First-principles data

Compound, Case, Method, Remark, Energy relative to AbA BcB stacking [meV per unit cell], Interlayer spacing between the facing atomic planes [Å]
MoSSe (S-Mo-Se upward) atop MoSSe (Se-Mo-S upward) in the stacking halfway from AbA BcB to AbA CaC, "biaxial strain ε = -2%, site order: bottom to top, uppercase = anion", rev-vdW-DF2, not checked against measurements; sensitive to the choice of valence shells, 16.45, 3.124